DFT results

We ran r2SCAN on CaEu(OH)₂Cl₂ (P3m1, no. 156) and found that its mean Bader charge on calcium atoms is 1.63 e, its mean Bader charge on europium atoms is 1.60 e, its mean Bader charge on oxygen atoms is -1.36 e, its mean Bader charge on hydrogen atoms is 0.57 e and its mean Bader charge on chlorine atoms is -0.82 e.
When Sr₄Rh (Fdd2, no. 43) is calculated with r2SCAN, the mean Bader charge on strontium atoms is 0.71 e and the mean Bader charge on rhodium atoms is -2.84 e.
When Y₁₀RuAl₃ (P6₃/mmc, no. 194) is calculated with r2SCAN, the mean Bader charge on yttrium atoms is 0.98 e, the mean Bader charge on ruthenium atoms is -3.12 e and the mean Bader charge on aluminum atoms is -1.94 e.
When V₂CrPd₈ (C2/m, no. 12) is calculated with r2SCAN, the mean Bader charge on vanadium atoms is 1.22 e, the mean Bader charge on chromium atoms is 0.98 e and the mean Bader charge on palladium atoms is -0.43 e.
When TlCr₂Br₆ (P3̄1m, no. 162) is calculated with r2SCAN+U+rVV10, the mean Bader charge on thallium atoms is 0.72 e, the mean Bader charge on chromium atoms is 1.40 e and the mean Bader charge on bromine atoms is -0.59 e.
When double perovskite Sr₂EuRuO₆ is calculated with r2SCAN, the mean Bader charge on strontium atoms is 1.62 e, the mean Bader charge on europium atoms is 2.02 e, the mean Bader charge on ruthenium atoms is 2.14 e and the mean Bader charge on oxygen atoms is -1.23 e.
We ran r2SCAN on Rh₂CoAl (P4/mmm, no. 123) and found that its mean Bader charge on rhodium atoms is -1.28 e, its mean Bader charge on cobalt atoms is 0.44 e and its mean Bader charge on aluminum atoms is 2.11 e.
When C₂H₇BF₄N₄O (P2₁/c, no. 14) is calculated with r2SCAN+rVV10, the mean Bader charge on carbon atoms is 1.95 e, the mean Bader charge on hydrogen atoms is 0.50 e, the mean Bader charge on boron atoms is 2.52 e, the mean Bader charge on oxygen atoms is -1.27 e, the mean Bader charge on nitrogen atoms is -1.31 e and the mean Bader charge on fluorine atoms is -0.86 e.
When YNi₄Rh₂ (I4/mmm, no. 139) is calculated with r2SCAN, the mean Bader charge on yttrium atoms is 1.71 e, the mean Bader charge on nickel atoms is -0.19 e and the mean Bader charge on rhodium atoms is -0.47 e.
When Na₁₀CaSn₁₂ (I4̄3m, no. 217) is calculated with r2SCAN, the mean Bader charge on sodium atoms is 0.81 e, the mean Bader charge on calcium atoms is 1.34 e and the mean Bader charge on tin atoms is -0.79 e.
We ran r2SCAN on Fe₂NiAl (P4/mmm, no. 123) and found that its mean Bader charge on iron atoms is -0.22 e, its mean Bader charge on nickel atoms is -1.18 e and its mean Bader charge on aluminum atoms is 1.62 e.
When Sr2CuAg3 (Fmmm) is calculated with r2SCAN, the mean Bader charge on strontium atoms is 1.39 e, the mean Bader charge on copper atoms is -0.52 e and the mean Bader charge on silver atoms is -0.75 e.
When AcCrTeO₆ (P312, no. 149) is calculated with r2SCAN+U, the mean Bader charge on chromium atoms is 1.89 e, the mean Bader charge on actinium atoms is 2.44 e, the mean Bader charge on tellurium atoms is 3.41 e and the mean Bader charge on oxygen atoms is -1.29 e.
We ran r2SCAN on Y₂Ag₂Sn (P4/mbm, no. 127) and found that its mean Bader charge on yttrium atoms is 1.66 e, its mean Bader charge on silver atoms is -1.25 e and its mean Bader charge on tin atoms is -0.83 e.
We ran r2SCAN+U on Rb₂PbCuF₆ (I4/m, no. 87) and found that its mean Bader charge on rubidium atoms is 0.90 e, its mean Bader charge on lead atoms is 1.58 e, its mean Bader charge on copper atoms is 1.43 e and its mean Bader charge on fluorine atoms is -0.80 e.
We ran r2SCAN on La₂RhCu₂ (C2/m, no. 12) and found that its mean Bader charge on lanthanum atoms is 1.35 e, its mean Bader charge on rhodium atoms is -1.24 e and its mean Bader charge on copper atoms is -0.73 e.